## MoO(C2H4)Cl3 adsorbed on Mo(110)
rev-vdW-DF2 results
remark: some starts fell apart, so it may be short-lived
shortest bond from adsorbate Mo to surface Mo: 2.60 Å
shortest bond from adsorbate Cl to surface Mo: 2.58 Å
shortest bond from adsorbate O to surface Mo: 2.09 Å
longest Mo-C bond length within the adsorbate: 2.35 Å
C-C bond length within the adsorbate: 1.39 Å
longest Mo-Cl bond length within the adsorbate: 2.67 Å